TiNb5Ru10B4 [P4/m]; DFT (r2SCAN); ε_2 at 0.5 eV excluding the intraband (Drude) term 18; ε_2 at 0.75 eV excluding the intraband (Drude) term 8.9; ε_2 at 1 eV excluding the intraband (Drude) term 9.9; ε_2 at 1.25 eV excluding the intraband (Drude) term 22; ε_2 at 1.5 eV excluding the intraband (Drude) term 25; ε_2 at 2 eV excluding the intraband (Drude) term 33
Ra2La2MgTi3O12 [R-3m]; r2SCAN shifted to the HSE06 gap; direct-transition absorption onset at α = 1 × 10⁴ cm⁻¹ 3.97 eV; calculated absorption edge offset above E_g 0.05 eV; direct-transition absorption onset at α = 10 × 10⁴ cm⁻¹ 4.27 eV; 589 nm absorption coefficient due to k-conserving transitions 0.00 per μm; ideal solar cell efficiency for a 0.5 μm thick absorber with direct absorption only 0.0 %
orthorhombic Ba2 P4 Pd5 [Fmmm]; DFT (r2SCAN); unscreened Drude plasma energy 3.18 eV; unscreened plasma energy (minimum over polarisation directions) 2.95 eV; energy of the lowest-lying plasmon 11.69 eV; solar energy absorption of an opaque layer 50 %; daylight transmittance of a 10 nm film 40 %; hyperbolic spectral bandwidth Δ(ħω) 0.00 eV
β-TcCl3; r2SCAN+rVV10; in-plane conduction-band effective mass 1.8 m₀; electron DOS effective mass 3.9 m₀; conduction band effective density of states N_c at 300 K 1.9e+20 cm^-3; ΔE to next CB (same spin) 0.30 eV; m_h* 9.2 m₀; in-plane m_h* 6.2 m₀